Calculations on Cu2Ga2TeS3 (C2) with HSE06 hybrid DFT yield a magnetic moment of 0.00 μB/atom. Calculations on strontium pyroantimonate (Sr₂Sb₂O₇) (Imma, no. 74) with HSEsol yield a magnetic moment of 0.00 μB/atom.